transition-state theory on ωB97M-V//r2SCAN+rVV10 with a CCSD(T) cluster correction predicts that the etch step (*Si)2(*SiF)GeF + HF(g) → (*Si)(*SiF)GeF2 + *SiH (HF breaking the Ge-Si back bond; Ge in place of the reacting Si atom) on (2×1)-reconstructed Si(100) carrying one F on every dimer atom (1.18 nm² cell) (remark: r2SCAN+rVV10 missed its lab check on barriers) has a log10 of the pseudo-first-order rate constant in s⁻¹ per free site, from the gas at 1 Torr and 25 °C of -24.4, a log10 of the pseudo-first-order rate constant in s⁻¹ per free site, from the gas at 1 Torr and 250 °C of -12.7, a log10 of the pseudo-first-order rate constant in s⁻¹ per free site, from the gas at 1 Torr and 600 °C of -6.3, a log10 of the first-order rate constant in s⁻¹ for reaction of the adsorbed reactant at 25 °C of -22.3, a log10 of the first-order rate constant in s⁻¹ for reaction of the adsorbed reactant at 250 °C of -7.2 and a log10 of the first-order rate constant in s⁻¹ for reaction of the adsorbed reactant at 600 °C of 0.8.
PBEsol gives the W-decorated (101̄2)[12̄10] symmetric tilt grain boundary in hcp Ru (1.46 solute atoms per nm²) (remark: the same calculation in r2SCAN missed its lab check) a segregation energy at the most favorable segregation site, referenced to the lowest-energy bulk Ru site (negative means segregation is favorable) of -0.25 eV.
LDA predicts that HfO₂ in the monoclinic P21/c phase, Sc substituting on 3.12% of cation sites and F on 1.56% of anion sites (stress-free, one quasi-random Hf31ScO63F cell) has a mean strain-clamped static permittivity, electronic plus ionic of 17.3, a lowest eigenvalue of the clamped static dielectric tensor of 14.2, an intermediate principal static dielectric constant at constant strain of 17.9 and a highest principal static k value at fixed strain of 19.7.
PBEsol on r2SCAN geometries gives an Ru atom dissolved interstitially in amorphous TiSi (relaxed from the largest voids, mean over sites) (remark: the same calculation in r2SCAN missed its lab check; a learned potential made the glass; a lower path may be missing; single hops understate the barrier to diffusion) a lowest barrier for a single hop of 1.58 eV and an E_sol at the saddle point of the easiest hop, referenced to bulk Ru of 0.61 eV.
transition-state theory on ωB97M-V//PBE0-D3(BJ) predicts that the gas-phase reaction BH2(NHtBu) → BH + tBuNH2 (remark: not checked against measurements; the saddle lies below the separated products; the program warned about an electronic state) has a log10(k∞/s⁻¹) at 200 °C of -37.1, a log10(k∞/s⁻¹) at 300 °C of -27.5 and a log10(k∞/s⁻¹) at 400 °C of -20.8.
HSE06//r2SCAN+rVV10 gives the reaction N(surface) + 3/2 Cl2(g) → 3 Cl(surface) + 1/2 N2(g) on initially bare AlN(101̄0) after substitution of 2.2 N per nm², each by 3 Cl (0.93 nm² cell) (remark: not checked against measurements) a mean ΔE_rxn from zero up to this coverage of -6.45 eV.
TASK gives a Si dangling bond (backed by three C) with added SH near the interface of SiO2 on the polar faces of 4H-SiC (0.8 Å into the 4H-SiC from interface 1, the Si face, (0001), of 4H-SiC against SiO2) (remark: one site in one model; shallow levels aren't counted; a lower structure may be missing; the passivant also bonds to other atoms) a most stable charge state from the VBM to the CBM of 4H-SiC of 0.00 e.
r²SCAN gives polar orthorhombic (Pca21) HfO2 with Al on 12.5% of the cation sites and compensating vacancies on 3.12% of the O sites, with the dopants filling adjacent cation planes in turn, normal to the polar phase's a axis (stress-free, Hf28Al4O62 cell, uniform polarization reversal through the tetragonal structure) (remark: the same calculation in r2SCAN+rVV10 missed its lab check; the tetragonal structure is distorted; real films switch at far lower fields) an intrinsic Ec from the steepest slope of the path (forward) of 18.5 MV/cm and a backward intrinsic coercive field (maximum-slope estimate from the switching path) of 38.8 MV/cm.
HSE06 on r2SCAN geometries predicts that an O atom (bonded to 2 In and 1 Ga at 1.83 to 2.18 Å) in amorphous form of InGaZnO₄ (defect-free, quenched sample 8) (remark: such values missed their lab check; a learned potential made the glass) has an oxygen-17 quadrupolar coupling C_Q of 5.93 MHz.
HISS gives a Cu interstitial defect in monoclinic hafnium oxide (space group P2₁/c) (net spin 0 μB at charge +1 and 1 μB at charge 0) (remark: one charge is never the lowest (negative U); such values missed their lab check) a relaxation energy in charge state +1, from the equilibrium geometry of charge state 0 of 1.38 eV, a Huang-Rhys parameter for charge state +1, from the relaxed geometry of charge state 0 of 39, an effective phonon frequency ħΩ for charge state +1 in the +1/0 configuration coordinate diagram of 31 meV and an effective phonon frequency ħΩ for charge state 0 in the +1/0 configuration coordinate diagram of 29 meV.
transition-state theory on rev-vdW-DF2//r2SCAN+rVV10 gives MoO2Cl2 adsorbed on NiAl (110), bare (0.92 nm² cell) (remark: not checked against measurements; a structure isn't fully relaxed) an Arrhenius Ea for molecular desorption at 250 °C of 2.29 eV, a base-10 logarithm of the rate constant for desorption of the intact molecule in s⁻¹ at 150 °C of -8.8, a base-10 logarithm of the rate constant for desorption of the intact molecule in s⁻¹ at 250 °C of -3.5, a base-10 logarithm of the rate constant for desorption of the intact molecule in s⁻¹ at 350 °C of 0.0 and a base-10 logarithm of the rate constant for desorption of the intact molecule in s⁻¹ at 450 °C of 2.5.
optB88-vdW//rev-vdW-DF2 predicts that AlH(N(CH3)2)2 adsorbed on Al-terminated RuAl(100) (remark: the same calculation in rev-vdW-DF2 missed its lab check on binding energies) has a harmonic Gibbs free energy of adsorption at 10 Pa and 200 °C of -1.75 eV, a harmonic Gibbs free energy of adsorption at 10 Pa and 300 °C of -1.43 eV and a harmonic Gibbs free energy of adsorption at 10 Pa and 400 °C of -1.11 eV.
r2SCAN-D4//ωB97X-D3(BJ) predicts that the gas-phase dissociative ionization e⁻ + TaCl4(OEt) → TaCl3(OEt)⁺ + Cl + 2 e⁻ (remark: not checked against measurements) has a thermochemical onset at 0 K of 10.24 eV.
r²SCAN gives InP (space group F-43m) doped with 6.1×10²⁰ cm⁻³ Ge occupying 3.12% of the P sublattice (periodic array of neutral dopants, at the undoped r2SCAN+rVV10 lattice, no spin-orbit coupling) (remark: not checked against measurements) a Fermi level position below the VBM in a rigid-band model of the undoped host with the same number of holes of 0.175 eV and a Fermi-level density of states N(EF) for the same number of holes in rigid host bands of 5.3e+21 per eV per cm³.
PBEsol on r2SCAN geometries predicts that iridium oxide (space group P4₂/mnm) has a ΔHf of -0.88 eV atom⁻¹. Experiment gives it a formation enthalpy of -249.4 kJ/mol (tetragonal, 298 K).
r2SCAN+rVV10 gives AsH₃ on p(2×1)-O/Mo(110), 0.5 ML O in threefold hollows (coverage 0.89 per nm², reacted: split into AsH (on Mo) and 2 × H (on Mo), 2 As-H bonds opened) (remark: not checked against measurements; other products may be lower) an adsorption energy of the reacted state relative to the gas-phase molecule (negative if exothermic) of -2.09 eV.
r2SCAN+rVV10 gives monoclinic (P21/c) HfO2 with Al on 6.25% of the cation sites and compensating vacancies on 1.56% of the O sites (clamped to the polar phase's (001) plane at +1% biaxial strain, in its own lowest orientation, one quasi-random Hf30Al2O63 cell) an Al effective coordination number of 5.2, an average bond length of Al of 1.915 angstrom, a Hf effective coordination number of 6.6, an average bond length of Hf of 2.111 angstrom, an O effective coordination number of 3.3 and an average bond length of O of 2.099 angstrom.
r²SCAN gives B on Si's site next to interstitial F in α-quartz SiO2 (space group P3221) (in its lowest form at each charge) (remark: the supercell may bias an open shell's anisotropy; not checked against measurements) a dE_f/dε_∥ ((001) biaxial strain, tension positive, charge state -1, EF = E_VBM) of -20 meV/%, a rate of change of the formation energy with uniaxial-stress tensile strain along [100], q = -1, Fermi energy at the valence band edge, lowest value over orientations of -32 meV/% and a formation energy change per unit tensile strain under [100] uniaxial stress, highest value over orientations, q = -1, EF at the valence band maximum of 12 meV/%.
optB88-vdW//rev-vdW-DF2 gives the reaction 1/2 [RhCl(CO)2]2(g) + 1/4 [AlH(CH3)2]2(g) → Rh(s) + 1/2 Al(CH3)Cl2(g) + 2 CO(g) + 1/2 CH4(g) (remark: this method missed its lab check, putting depositions too far uphill) an electronic reaction energy ΔEr of 0.32 eV, a reaction free energy at 200 °C with each gas at 1 bar of -1.25 eV, a reaction free energy at 300 °C with each gas at 1 bar of -1.56 eV and a reaction free energy at 400 °C with each gas at 1 bar of -1.86 eV.
DD-PBE0 + transition-state theory with r2SCAN prefactors predicts that a V_O+2H complex in a-InGaZnO (In:Ga:Zn = 10:1:1) (mean over sites) (remark: a learned potential made the glass; not checked against measurements; a larger cell would probably lower r2SCAN's barrier at most sites) has a log10 rate constant (s⁻¹) for the lowest-barrier formation of H₂ from two metal-bound H, q = 0, T = 100 °C of -4.1, a log10 rate constant (s⁻¹) for the lowest-barrier formation of H₂ from two metal-bound H, q = 0, T = 250 °C of 0.9 and a log10 rate constant (s⁻¹) for the lowest-barrier formation of H₂ from two metal-bound H, q = 0, T = 400 °C of 3.7.
r2SCAN+rVV10 predicts that Ir(111) surface alloy with 25 at.% Pd in the outermost layer (remark: the added element's arrangement is assumed) has a first moment of the d-projected DOS of top-layer Ir, relative to the Fermi level of -2.21 eV and a first moment of the d-projected DOS of top-layer Pd, relative to the Fermi level of -2.71 eV.
HSE06 ΔSCF on r2SCAN+rVV10 geometries predicts that a C atom (in C4H12HfN2; bonded to 3 H and N; one of 4 alike) of the adsorbed product of the step N-H* + N-Hf(NMe2)3* → (N)2Hf(NMe2)2* + HNMe2 (earlier: Hf(NMe2)4 binds at N-H and loses NMe2 as HNMe2) on β-Si3N4(0001) with 6.0 NH2 and 6.0 NH per nm² (coverage 0.67 per nm²) (remark: not checked against measurements; the product may have lower forms) has a C 1s ΔBE (ref.: C bound to 3 H and 1 N in gaseous Hf[N(CH3)2]4) of -1.24 eV.
r²SCAN gives an O atom (bonded to 3 In and 1 Ga; 3.98 Å from the defect) at interstitial H (charge -1; as H on metal; nearest metals In at 1.7 Å, In at 2.0 Å, Ga at 3.2 Å, Ga at 3.5 Å and In at 3.5 Å) in amorphous ternary oxide containing indium and gallium in a mole ratio of 1 to 1 (remark: such values missed their lab check; a learned potential made the glass; usually not the lowest form at this charge; includes a lasting rearrangement of the glass) an oxygen-17 quadrupolar coupling C_Q of -1.74 MHz and an electric field gradient asymmetry parameter of 0.66.
r2SCAN+rVV10 gives P42/nmc Hf₀.₅Zr₀.₅O₂ containing 6.25 cation% W and compensating cation vacancies on 3.12% of the cation sites (stress-free, one quasi-random Zr15Hf14W2O64 cell) (remark: the tetragonal cell is distorted, and is tetragonal only on average) a ρ of 8.130 g/cm³ and an effective IR-active phonon frequency of 230 1/cm.
ωB97X-D3(BJ) predicts that gaseous MoCl4(OtBu)⁻ (triplet, anion of: (tert-butoxo)tetrachloromolybdenum) has a Hirshfeld charge q(Mo) of 0.58 e, a least positive Hirshfeld charge at a single Cl center of -0.40 e, a highest q_Hirshfeld among the Cl atoms of -0.29 e, a sum of Hirshfeld atomic charges over the tert-butoxido ligand of -0.25 e, a Hirshfeld spin on Mo of 1.63 and a lowest integrated spin density on a single Cl atom (Hirshfeld partitioning) of 0.05.
ωB97M-V//ωB97X-D3(BJ) predicts that the gas-phase Cl-loss channel [HfCl(NH₂)₃]⁺ → [Hf(NH₂)₃]⁺ + Cl (remark: not checked against measurements) has a dissociation energy (T = 0 K) of 2.51 eV.
transition-state theory with Eckart tunneling on ωB97M-V//ωB97X-D3(BJ) gives the gas-phase reaction Ru(EtCp)(dmpd) + Si(OH)(NH2)3 → Ru(OSi(NH2)3)(EtCp) + Hdmpd (second reactant: a molecular model of a silanol on nitride; surface modeled: silicon nitride; Hdmpd: 2,4-dimethyl-1,3-pentadiene, dmpd: 2,4-dimethylpentadienyl) (remark: not checked against measurements; part of the path wasn't followed, so the barrier may be higher) a log10(k∞/k_coll) at 100 °C of -18.4, a log10(k∞/k_coll) at 200 °C of -16.1, a log10(k∞/k_coll) at 300 °C of -14.5 and a log10(k∞/k_coll) at 400 °C of -13.4.
HSE06 ΔSCF on r2SCAN+rVV10 geometries predicts that a surface In atom (bonded to 5 O, and to Cl of the adsorbate; 0.9 Å below the adsorbate-free surface's top heavy atom; one of 2 alike) beside reacted MoO2Cl2 (split into ClMoO2 (on In and O) and Cl (on In)) on bare bixbyite In2O3(111) (coverage 0.56 per nm²) (remark: its lab check passed, but had no case like this; its calibration, in a metal, may not carry over; other products may be lower) has an EB(In 3d5/2) (adsorbate-free surface E_vac = 0, calibrated to one experimental line) of 449.39 eV.
r2SCAN+rVV10//rev-vdW-DF2 predicts that solid Fe(tBu-amd)2 (molecular crystal, space group Aea2, 2 formula units per primitive cell) (remark: the same calculation in rev-vdW-DF2 missed its lab check on differences between like compounds) has a static energy of sublimation ΔE_sub, phonons and molecular vibrations excluded of 141.0 kJ mol⁻¹ and a subl. enthalpy (298 K) of 135.3 kJ mol⁻¹.
transition-state theory on r2SCAN+rVV10 predicts that dichlorobis(cyclopentadienyl)hafnium adsorbed on bare copper(111) (0.88 nm² cell, gas at 10 Pa) has a lg θeq for molecular adsorption at 250 °C, with no reactions considered of -4.4.
PBE0-D3(BJ)/SMD//B3LYP-D4 gives acid attack by aqueous H₃O⁺ on the silicon nitride model cluster Si(OH)₃-NH₂ with hydrolysis of its Si–N bond (no further explicit waters, etchant at 1 mol/L, associative path) (remark: this method missed its lab check; the change with temperature is unreliable; with so few waters the separated reactants lie too high, so the etchant seems too reactive; ωB97M-V's Si-N barriers are far below those from measured etch rates) a log10 of the per-bond transition state theory rate in s⁻¹ at 80 °C in 1 M etchant of 1.4 and a log10 of the per-bond transition state theory rate in s⁻¹ at 160 °C in 1 M etchant of 3.6.
r²SCAN predicts that interstitial B atom at the (011) twin interface of TiSi₂ (C54) (most stable site, one solute atom per 1.13 nm², with a the shortest axis and c the longest) has a d_min(B-Si) at the B solute of 2.01 angstrom, a d_min(B-Ti) at the B solute of 2.49 angstrom, a net atomic charge of the B solute (Bader) of -2.30 e and a Voronoi volume of the B solute of 9.4 Å3.